[HLE17] tetragonal SrSeO4 (strontium selenate) [I41/a]: calculated bandgap energy = 4.4 eV
[DFT-LDA] GeSi3 [Cmcm], -0.75% biaxial strain in the (001) plane: E_strain = 1.473 meV/atom, ⟨σ∥⟩ (tension positive) = -1.542 GPa
[MN15-L] ε-dititanium nitride: density of states N(E) averaged over approximately EF ± 0.2 eV = 0.439 states/eV per atom
[DFT (PBEsol)] tetragonal Ba2P (barium phosphide) [I4/mmm]: lowest optical-branch frequency at the BZ center (negative for an imaginary mode) = 18.45 cm⁻¹
[r2SCAN meta-GGA] tetragonal intermetallic Ti3Pt4 [I4/mmm], +1.6% uniaxial strain parallel to [100] (remark: without LO-TO splitting): maximum zone-center phonon frequency (no LO-TO splitting) = 271 cm⁻¹
[optPBE-vdW] rhombohedral LuSnSbTe4 [R3m]: formation energy from the elements = -0.6 eV/atom
[DFT (PBEsol)] tetragonal NaInGeO4 [I-4]: lowest optical-branch frequency at the BZ center (negative for an imaginary mode) = 129.9 cm⁻¹, ⟨ε∞⟩ = 3.135, n_avg (long-wavelength limit, mean over directions) = 1.770, birefringence (ne − no) = 0.075
[r2SCAN meta-GGA] orthorhombic SrSnZnSb2 (strontium tin zinc antimonide) [Cmc21], constrained to the BaSnZnSb2 lattice: lowest optical-branch frequency at the BZ center (negative for an imaginary mode) = 38.33 cm⁻¹
[DFT (PBEsol)] rhombohedral ZrSn3S6Se2 [R-3m]: lowest optical-branch frequency at the BZ center (negative for an imaginary mode) = 13.77 cm⁻¹
[r2SCAN meta-GGA] monoclinic PbSi3C3Sn [Pm], -2% biaxial strain parallel to (001): largest Sn–ligand distance in the first coordination shell = 2.391 Å, strain perpendicular to the (001) plane = 1.292 %
[DFT-LDA] tetragonal intermetallic Mg4RhAg [P4/mmm]: volume per atom = 17 A^3/atom
[HSEsol] tetragonal intermetallic SrNiZnAl2 [I4mm] (remark: without LO-TO splitting): maximum zone-center phonon frequency (no LO-TO splitting) = 295 cm⁻¹